{"formula": "pristine Ru(0001) compared to a-Al2O3 with a surface OH density of 7.2 per nm²", "case": "initial uptake of bis(ethylcyclopentadienyl)ruthenium after the inhibitor aniline (100 Pa; a layer with a one-molecule gap in each cell wherever it stays), precursor partial pressure 10 Pa", "xc": "transition-state theory on optB88-vdW//r²SCAN+rVV10 (no better than guessing on published processes)", "remark": "r2SCAN+rVV10 missed its lab check on sticking probabilities; first steps on ideal surfaces, not a film's selectivity; one patch of a glass that a learned potential made; the limits are for a further step that takes 1 s or no time; the slab has a lower form; this approach missed its lab check on selectivity; uptake on Ru(0001) may be too high", "lower bound on the base-10 logarithm of the uptake rate on Ru(0001) relative to Al2O3 at 150 °C": 0.0, "orders of magnitude by which uptake on Ru(0001) is faster than on Al2O3 at 150 °C, upper limit": 14.1}